First-principles data

crystal, symmetry, method, remark, magnetic moment [Bohr magnetons per atom]
AgCu2VO4, #15, r2SCAN meta-GGA, -, 0.00
V4Mn3Al, Im-3m, r2SCAN meta-GGA, -, 0.11
PbV2O6, #12, DFT (PBEsol), -, 0.00
Rb2Pt2In, #71, r²SCAN+rVV10, -, 0.00
NiAu26HgTl14As4P24, #6, r2SCAN meta-GGA, -, 0.00
Zr2Re7N14, #20, DFT (PBEsol), -, 0.00
Hf2AlN MAX phase, -, r2SCAN meta-GGA, -, 0.00
Ti7TcO16, #11, r2SCAN meta-GGA, -, 0.00
MgSnI4, #11, r2SCAN meta-GGA, -, 0.00
YScSb, #129, r2SCAN meta-GGA, the magnetic order is undecided, 0.12
LuAlO3 perovskite, -, HSEsol, -, 0.00
Lu5Pd4Zr10N20, C2/m, r2SCAN meta-GGA, -, 0.00